{"compound": "ZrTiMoPd", "space_group": "P4mm, #99", "method": "DFT-HSE06", "remark": "doubtful: it includes the strain energy of another functional's geometry", "formation enthalpy [eV atom⁻¹]": -0.44}
{"compound": "tricalcium divanadate (Ca₃V₂O₈)", "space_group": "C2, #5", "method": "DFT-r2SCAN", "remark": "doubtful: it includes the strain energy of another functional's geometry", "formation enthalpy [eV atom⁻¹]": -3.10, "measured": "Ca3V2O8 (R3c): formation enthalpy -3782.5 kJ/mol (298 K)"}
{"compound": "RbCr₅S₈", "space_group": "C2/m, #12", "system": "(001) biaxial strain, ε = +1%", "method": "PBEsol+DMFT", "largest long-lived d-shell local moment in the paramagnetic state [μ_B]": 3.080, "maximum equal-time d-shell moment [μ_B]": 3.298}
{"compound": "scheelite-type rubidium perrhenate", "system": "(100) biaxial strain, ε = +2%", "method": "PBEsol0", "calculated Eg [eV]": 6.44}
{"compound": "Mn₂Co₃Ge", "space_group": "P3̄m1, #164", "method": "WC", "remark": "doubtful: it includes the strain energy of another functional's geometry", "formation enthalpy [eV atom⁻¹]": -0.17}
{"compound": "zinc telluride (ZnTe)", "space_group": "R3m, #160", "method": "PBE0-1/3", "bulk modulus [GPa]": 50, "measured": "ZnTe (zincblende, F-43m): bulk modulus 51 GPa"}
{"compound": "CO2", "space_group": "Pbcn", "method": "HSE06+D3", "cell length c [Å]": 5.982, "crystal density [g/cm3]": 1.563, "mean distance to the closest neighbouring atom [Å]": 1.162, "measured": "CO2 (solid, Pa-3): density 1.594 g/cm³ (173 K)"}
{"compound": "GeSi₅", "space_group": "P3m1, #156", "system": "uniaxial strain ε = -1.2% along [112̄0]", "method": "Tersoff (force field)", "strain energy Es [meV/atom]": 1.299, "longitudinal stress in uniaxial tension (+) or compression (−) [GPa]": -1.684}
{"compound": "Ru₂B₃", "space_group": "P6₃/mmc, #194", "system": "[112̄0], [0001] shear strain component = +1.12%", "method": "DFT-PBEsol", "density of states N(E) averaged over approximately EF ± 0.2 eV [states/eV per atom]": 0.200, "strain energy Es [meV/atom]": 0.762, "shear stress τ [GPa]": 2.359}
{"compound": "Rh₂CoPtAl₄", "space_group": "R3̄m, #166", "method": "DFT-PBEsol", "magnetic moment per atom [μB/atom]": 0.12}
{"compound": "C₁₂H₈AgN₅O₃", "space_group": "C2, #5", "system": "2 GPa", "method": "rVV10", "electron effective mass m* [m₀]": 2.10}
{"compound": "K₃Na₂AuO₂Te", "space_group": "P4̄m2, #115", "method": "DFT-PBEsol", "θD^el [K]": 201.4}